Within RPBE, Rh-site W at the [1-10] symmetric tilt Σ3 (112) grain boundary in CsCl-type RhAl (Γ = 1/0.87 atoms/nm²) (remark: not checked against measurements) is found to have a solute-induced change in the work of separation per solute atom in the Rice-Wang model, lowest-energy site on either fracture surface (negative = embrittling) of 0.82 eV.